WMoSe2Te2 (space group P21/m, No. 11), uniaxially strained by +2.25% along [100] by PBE+D3(BJ) → longest distance from Se to its first shell of neighbours 2.553 Å, mean transverse strain -0.797 %
Ge2BiSb3Te8 (space group R3m, No. 160), (0001)-plane biaxial strain: +1.5% by rev-vdW-DF2 → lattice constant a 4.365 Å, lattice constant c 81.32 Å, density 6.461 g/cm³, mean distance to the nearest neighbour 3.023 Å, shortest distance from Te to its first shell of neighbours 2.878 Å, longest distance from Te to its first shell of neighbours 3.281 Å
WMoSe4 (space group Pmmn), +1% uniaxial strain along [010], other dimensions held by PBE+D3(BJ) (remark: without LO-TO splitting) → highest zone-center phonon frequency 338 cm-1
Ge2N2O (space group Cmc21, No. 36) by GGA-PBE → formation energy -0.5 eV/atom